Mn on Ga's site at the As core of the 90° Shockley partial in GaAs in F-43m (Burgers vector 1/6⟨112⟩, line along ⟨110⟩, glide plane (111), core structure: glide set, with the double-period reconstruction, one defect per 16.0 Å of line) was studied in HSE06 on r2SCAN geometries (remark: not checked against measurements), where its most stable charge state (at the core, Fermi level at mid-gap) equals -1 e, its most stable charge state (in the bulk, Fermi level at mid-gap) equals -1 e and its transition level above the bulk valence band (0/-1, in the bulk) equals 0.09 eV.

an extra Ru atom in amorphous Al3O3N (Fermi level at mid-gap) was studied in DD-PBE0 on r2SCAN geometries (remark: not checked against measurements; a learned potential made the glass), where its most stable charge state equals 2 e.

Cu_Si at the Si core of the basal-plane 90° Shockley partial dislocation in SiC in P6_3mc (4H polytype, Burgers vector 1/3⟨1-100⟩, line along ⟨11-20⟩, glide plane (0001), core structure: glide set, with the double-period reconstruction, one defect per 12.3 Å of line) was studied in HSE06 on r2SCAN geometries (remark: not checked against measurements), where its most stable charge state (at the core, Fermi level at mid-gap) equals 0.00 e, its most stable charge state (in the bulk, Fermi level at mid-gap) equals -1 e, its transition level above the bulk valence band (+2/+1, at the core) equals 0.89 eV, its transition level above the bulk valence band (+1/0, at the core) equals 0.92 eV, its transition level above the bulk valence band (0/-1, at the core) equals 1.59 eV and its transition level above the bulk valence band (-1/-2, at the core) equals 2.78 eV.

an added K atom in a-MgAl2O4 (EF halfway between the valence and conduction band edges) was studied in r2SCAN+rVV10 on r2SCAN geometries (remark: not checked against measurements; a learned potential made the glass), where its most stable charge state equals 1 e.

Substitutional Nb on the Si site at the core of a vacancy-type Frank partial in Si in Fd-3m (Burgers vector 1/3⟨111⟩, line along ⟨110⟩, fault plane (111), core structure: 5/7 ring, with every atom fourfold, one defect per 15.4 Å of line) was studied in HSE06 on r2SCAN geometries (remark: not checked against measurements), where its most stable charge state (at the core, Fermi level at mid-gap) equals 0.00 e, its most stable charge state (in the bulk, Fermi level at mid-gap) equals 0.00 e, its transition level above the bulk valence band (+1/0, at the core) equals 0.29 eV, its transition level above the bulk valence band (+1/0, in the bulk) equals 0.40 eV and its transition level above the bulk valence band (0/-1, in the bulk) equals 0.66 eV.

an extra Mg atom in hydrogenated amorphous silicon carbide (SiC:H) with 42% H (Fermi level at mid-gap) was studied in HSE06 on r2SCAN geometries (remark: not checked against measurements; the glass is a bond-switching model; no lower charge was tried), where its most stable charge state equals 0.00 e.

an extra lanthanum atom in phosphosilicate glass with a 1:8 P-to-Si ratio (EF halfway between the valence and conduction band edges) was studied in DFT (r2SCAN) (remark: not checked against measurements; the glass is a bond-switching model), where its most stable charge state equals 1 e.

Within PBEsol on r2SCAN geometries, an extra Al atom in amorphous HfO2 (Fermi level at mid-gap) (remark: not checked against measurements; a learned potential made the glass) is found to have a most stable charge state of 3 e.

a-SiO2 with one OH per six Si and one extra Mo atom (EF halfway between the valence and conduction band edges) was studied in PBEsol on r2SCAN geometries (remark: not checked against measurements; the glass is a bond-switching model; no lower charge was tried), where its most stable charge state equals 0.00 e.

Within HSE06 on r2SCAN geometries, an added K atom in a-Si2N2O (EF halfway between the valence and conduction band edges) (remark: not checked against measurements; a learned potential made the glass; the guest binds to a flaw of the glass in some cells) is found to have a most stable charge state of 1 e.

an extra Zn atom in amorphous silicon oxycarbide with 9% C and no H (Fermi level at mid-gap) was studied in PBEsol on r2SCAN geometries (remark: not checked against measurements; the glass is a bond-switching model; no lower charge was tried), where its most stable charge state equals 0.00 e.

Within DFT (r2SCAN), an extra Tl atom in organosilicate glass (SiCOH) with CH2 as a quarter of its bridges (Fermi level at mid-gap) (remark: not checked against measurements; the glass is a bond-switching model) is found to have a most stable charge state of 1 e.

an added Ru atom in a-Al2SiO5 (EF halfway between the valence and conduction band edges) was studied in DFT (r2SCAN) (remark: not checked against measurements; a learned potential made the glass; a higher charge may be more stable), where its most stable charge state equals 0.00 e.

Within DD-PBE0 on r2SCAN geometries, an added Cu atom in a-TiSi2O6 (EF halfway between the valence and conduction band edges) (remark: not checked against measurements; a learned potential made the glass) is found to have a most stable charge state of 1 e.

Within HSE06 on r2SCAN geometries, an added Sn atom in a-SiCN:H (H content 39 at.%) (EF halfway between the valence and conduction band edges) (remark: not checked against measurements; the glass is a bond-switching model; no lower charge was tried) is found to have a most stable charge state of 0.00 e.

Within PBEsol on r2SCAN geometries, an added Mo atom in a-Zn2SiO4 (EF halfway between the valence and conduction band edges) (remark: not checked against measurements; a learned potential made the glass; a higher charge may be more stable) is found to have a most stable charge state of 3 e.

Within HSE06 on r2SCAN geometries, an additional Ga atom in carbon-doped oxide (SiCOH) with one methyl per Si atom (EF halfway between the valence and conduction band edges) (remark: not checked against measurements; the glass is a bond-switching model) is found to have a most stable charge state of 1 e.

Within DD-PBE0 on r2SCAN geometries, an Na atom dissolved interstitially in amorphous SiOCN with 11% H content (EF halfway between the valence and conduction band edges) (remark: not checked against measurements; the glass is a bond-switching model) is found to have a most stable charge state of 1 e.

an added Ru atom in a-Nb2O5 (EF halfway between the valence and conduction band edges) was studied in r2SCAN+rVV10 on r2SCAN geometries (remark: not checked against measurements; a learned potential made the glass), where its most stable charge state equals 3 e.

an interstitial Au impurity in a-Si:H with hydrogen concentration of 10 at.% (EF halfway between the valence and conduction band edges) was studied in r2SCAN+rVV10 on r2SCAN geometries (remark: not checked against measurements; a learned potential made the glass; no lower charge was tried), where its most stable charge state equals -1 e.

Within PBEsol on r2SCAN geometries, an added Li atom in a-GeO2 (EF halfway between the valence and conduction band edges) (remark: not checked against measurements; a learned potential made the glass) is found to have a most stable charge state of 1 e.

an interstitial Li atom in amorphous SiOC with 9% C and no H (EF halfway between the valence and conduction band edges) was studied in DFT (r2SCAN) (remark: not checked against measurements; the glass is a bond-switching model), where its most stable charge state equals 1 e.

Within DFT (r2SCAN), an added Cu atom in a-Ga2O3 (EF halfway between the valence and conduction band edges) (remark: not checked against measurements; a learned potential made the glass) is found to have a most stable charge state of 2 e.

an added Y atom in a-Si3N4 (EF halfway between the valence and conduction band edges) was studied in PBEsol on r2SCAN geometries (remark: not checked against measurements; a learned potential made the glass; the guest binds to a flaw of the glass in some cells), where its most stable charge state equals 1 e.